First-principles data

The (10-10) surface of BaZrO3 [R-3c] (6.8 Å film) was studied in HSE, where its calculated lowest direct bandgap equals 5.224 eV. Measurements on bulk BaZrO3 (cubic perovskite, Pm-3m) find a smallest direct gap of 5.3 eV (Γ-Γ).

Within HSE, the (100) surface of monoclinic Mg2ZnN2 (magnesium zinc nitride) [No. 12] (13.9 Å thick film) is found to have a valence band maximum below the vacuum level of 4.80 eV.

Within BEEF-vdW, the monoclinic Sr2O5I (001) surface [No. 5] (11.3 Å thick film) is found to have a D(E) averaged from about 0.2 eV below to about 0.2 eV above E_F of 0.483 states/eV per atom.

Within LDA, monoclinic Ga2Al2Sb3P [No. 6] is found to have an average volume per atom of 26.2 Å^3/atom.

Within HSE, hexagonal CrP (chromium phosphide) [No. 187] is found to have a D(E) averaged from about 0.4 eV below to about 0.4 eV above E_F of 0.317 states/eV per atom.

rhombohedral Co-Ni-Al compound CoNi2Al2 [No. 166] was studied in MACE-MPA-0 (machine-learned potential), where its elastic stiffness constant C44 equals 63.98 GPa, its Hill-averaged Poisson ratio equals 0.313, its longitudinal acoustic velocity (polycrystalline average) equals 6.160 km s⁻¹, its polycrystalline transverse sound velocity equals 3.211 km s⁻¹ and its Debye temperature (elastic) equals 466.1 K.

Within r²SCAN, the (110) surface of monoclinic BaAuO2 (barium gold oxide) [No. 12] (20.6 Å thick film) is found to have a work function Φ of 5.35 eV.

Within GGA-PBEsol, a Cu_Cr center in tetragonal Ti2CrIr2CoGa2 [No. 115] (1-in-4 replacement) (remark: doubtful) is found to have a substitutional energy of 0.21 eV.

Within HISS, the (100) surface of BeCdSe2 [Pna21] (10.1 Å film) is found to have a calculated lowest direct bandgap of 3.312 eV.

Within SevenNet-l3i5 (machine-learned potential), the cubic Sc-Zr-Ni compound ScZrNi2 (110) surface [No. 225] (8.9 Å thick film) is found to have a surface formation energy of 0.94 J/m².

The (100) surface of Sr2Pd2Al [Fdd2] (7.7 Å film) was studied in GGA-PBEsol, where its surface formation energy equals 0.96 J/m².

tetragonal ScNiAlN (scandium nickel aluminum nitride) [No. 129] was studied in r²SCAN, where its formation enthalpy equals -1.06 eV per atom.